First-principles data

RPBE//rev-vdW-DF2 gives the reaction CH2OH* → CH2* + OH* on Si-terminated Mo3Si(110) an Ea from the adsorbed reactant of 0.50 eV.